First-principles data

delafossite copper gallium oxide, Pd_Cu, 14.3% Pd; PBE0; calculated highest occupied to lowest unoccupied eigenvalue gap 1.654 eV; M_tot per cell 1 μB; maximum atom-resolved spin moment 0.466 μB
Cs2Cd2AsBi (P4mm, No. 99), Ga_Cd, 1 in 8; GGA-PBEsol; DOS near E_F (about ±0.4 eV) 0.112 states/eV per atom